Simulation summary

Within r2SCAN-D4//ωB97X-D3(BJ), the gas-phase ligand exchange Co(Me-amd)2 + SiH2Cl2 → Co(Me-amd)Cl + SiH2ClN(C(CH3)(NCH3))(CH3) (Me-amd: N,N'-dimethylacetamidinate) (remark: not checked against measurements) is found to have a ΔHr(T = 298 K) of -22.3 kJ mol⁻¹.

The reaction B(C2H5)3(g) → B(C2H5)2* + C2H5* (dissociative adsorption; B(C2H5)2 goes to the N atom and C2H5 to the Al atom) at two top atoms that face each other across a trough (bare Al and bare N) on clean (10-10)-oriented AlN surface (in-plane supercell area of 1.23 nm²) was studied in r2SCAN+rVV10, where its newly formed B–N bond distance in the final state equals 1.47 Å and its newly formed C–Al bond distance in the final state equals 2.05 Å.